DFT (PBEsol) predicts that the band of the symmetric Si-H stretch of SiH3 bonded to Ge (one mode per cell) at the reacting site after the step SiH4(g) → SiH3* + H* (at the two atoms of one dimer (bare Si and bare Ge)) on Si(001)-(2×1) slab with the remaining surface sites passivated by hydrogen (2.4 nm² surface cell) (remark: not checked against measurements; the product may have lower forms) has a per-cell infrared absorption intensity for light polarized normal to the surface of 20 km/mol.
r2SCAN+rVV10 gives the band of the O-H stretch of OH bonded to Si (2 modes per cell) at the reacting site before the step O-H* + SiHCl3 → O-SiHCl2* + HCl on amorphous SiO2 with 4.1 OH per nm² (1.5 nm² cell) (remark: not checked against measurements; one small patch, and a learned potential made the glass) a per-cell infrared absorption intensity for light polarized normal to the surface of 65 km/mol.